crystal  space group  system  method  remark  highest zone-center phonon [cm⁻¹]
bromine monochloride  Cmcm, #63  (100) in-plane biaxial strain of +0.5%  PBEsol+D4  doubtful: it relaxed to a cell whose proportions differ from the given one's by over 8%; without LO-TO splitting  283